Simulation summary

[r2SCAN] Y3Sc2Al3O12 garnet, calculated at 600 K: median phonon mean free path for heat conduction = 34 nm, median group velocity vg of the heat carriers = 4.2 km/s, κ-weighted median phonon relaxation time = 6.5 ps
[r²SCAN+rVV10] SmSI [R-3m, no. 166], calculated at 600 K: cubic force at classical thermal amplitudes (% of harmonic) = 26, percentage share of four-phonon interactions in the scattering of heat-conducting phonons = 14, tunnelling contribution as a percentage of thermal conductivity = 8
[r²SCAN+rVV10] K2MgSnTe4 [I-42m, no. 121]: vibrational Helmholtz free energy at 50 K = 19 meV per atom, vibrational Helmholtz free energy at 100 K = 12 meV per atom, vibrational Helmholtz free energy at 200 K = -17 meV per atom, vibrational Helmholtz free energy at 298 K = -58 meV per atom, vibrational Helmholtz free energy at 600 K = -227 meV per atom, vibrational Helmholtz free energy at 1000 K = -511 meV per atom
[HSE06] CdBeSe2 [Pmn21, no. 31]: ion-clamped dielectric constant = 5.96, optical refractive index = 2.44, linear birefringence = 0.098, optical reflectivity at photon energies below Eg = 0.175, electronic polarizability = 13.2 Å³ per formula unit